Simulation summary

surface-hydroxylated α-Al2O3(0001) with 15.3 OH_br per nm², etch step *Al + *OH + HF(g) → *Al-F + H2O(g) (HF turning OH into H2O), simulation cell with a 1.37 nm² cross-section parallel to the surface
functional: ωB97M-V//r2SCAN+rVV10
remark: not checked against measurements
adsorption energy E_ads prior to reaction, with negative values for exothermic adsorption: -0.84 eV
reaction energy ΔE = E(separated products) − E(separated reactants): -0.63 eV
best-site net reaction energy including product desorption, relative to the separated reactants: -0.69 eV
reaction energy with products still adsorbed, relative to the separated reactants: -1.16 eV
E_des of the gaseous product: 0.53 eV

low-density non-crystalline InGaZnO4 (mass density 5.24 g/cm³), H atom (neighbours Zn at 1.57 Å (which has 2 O), In at 2.08 Å (4 O); nearest O at 2.75 and 2.81 Å) at an O vacancy holding one H (charge 0; as H on metal; the missing O was bonded to 1 In and 2 Zn; nearest metals Zn at 1.8 Å, In at 1.9 Å, Zn at 2.1 Å, Zn at 2.5 Å and Zn at 3.2 Å)
functional: LAK on r2SCAN geometries
remark: not checked against measurements; a learned potential made the glass; this form is never the stable one in HSE06
isotropic ¹H HFCC: 4.1 MHz
¹H hyperfine interaction along the principal axis of weakest coupling: 3.3 MHz
principal value of A(¹H) with the second-largest magnitude: 3.6 MHz
¹H A-tensor principal value (largest by absolute value): 5.4 MHz